r²SCAN predicts that Y2Ru2Sn (Immm) has an average Bader volume of Y of 15.9 Å³, an average Bader volume of Ru of 25.1 Å³ and an average Bader volume of Sn of 25.4 Å³.
r²SCAN gives the Pd-Ag-Ga compound Pd5AgGa3 (P63/mcm) a reflectance at 450 nm of 49 %, a reflectance at 550 nm of 55 %, a reflectance at 633 nm of 61 % and a reflectance at 650 nm of 63 %.
r²SCAN shifted to the HSE06 gap gives FO4PSn (Pnma) a long-wavelength index of refraction of 1.62, an electronic contribution to the dielectric constant of 2.63, a n(589 nm) of 1.64, a long-wavelength birefringence of 0.051, a double refraction for 589 nm light of 0.056 and an Abbe value of 64.
r²SCAN predicts that Ag2SnF6 (P21/c) has a F 2p electron count per atom (filled states) of 5.6 and a VBM-referenced center of mass of the occupied F 2p partial DOS of -4.07 eV.
r²SCAN+rVV10 gives FrKTl2Cl8 (francium potassium thallium chloride) (I-4) a volume per atom of 33.1 Å^3/atom.
r²SCAN predicts that B2 YZn has an imaginary dielectric function ε_2 (interband only) at 3 eV of 13 and an imaginary dielectric function ε_2 (interband only) at 5 eV of 4.3.
HSE06 gives BrCl3Fr (P1) a computed direct band gap of 3.64 eV, a computed band-gap energy (incl. SOC) of 3.51 eV and a computed min. direct gap (incl. SOC) of 3.58 eV.
r²SCAN+U gives MgMnO2 (magnesium manganese oxide) (R-3m) a volume per atom of 10.1 Å^3/atom.